At the DFT (r2SCAN) level, the N vacancy neighboring Hf incorporated on the Si sublattice in β-silicon nitride (N site in a shell of 3 Si, mean radius 1.73 Å, charge states +2 and +1 with net moments of 1 μB and 0 μB respectively) (remark: one charge is never the lowest (negative U); one vibration describes it poorly; one charge would lose its carrier to a band; from an extrapolated curve; such barriers missed their lab check, and real ones can be far lower) shows a Marcus capture barrier (hole capture at charge +1) of 0.60 eV.

At the hybrid DFT (HSE06) level, As on Te's site in zinc-blende CdTe (space group F-43m) (net spin 1 μB at charge 0 and 0 μB at charge -1) (remark: one charge is never the lowest (negative U); from an extrapolated curve; such barriers missed their lab check, and real ones can be far lower) shows a Marcus capture barrier (electron capture at charge 0) of 2.38 eV, a classical capture barrier from the configuration-coordinate curves (hole capture at charge -1) of 0.00 eV and a Marcus capture barrier (hole capture at charge -1) of 0.00 eV.